Computed values

At the harmonic transition-state theory on RPBE//rev-vdW-DF2 level, the reaction Ru(CH2CHCHCH2)(PhEt)* + O* → Ru(CH2CHCHCH2)* + cyclo[C(CH2CH3)(O)CHCHCHCHCH]* on Ru(0001) (PhEt: ethylbenzene) (remark: the saddle is only one stage's, and another may be higher; a lower path, on which other bonds change too, may exist; the barrier may be far too high, as the path may not begin at the reactant's lowest pose; the path may not begin at the reactant's pose; DFT didn't follow the whole path) shows a log10 of the reverse rate constant in s⁻¹ at 300 °C, per site at unit coverages of -0.1.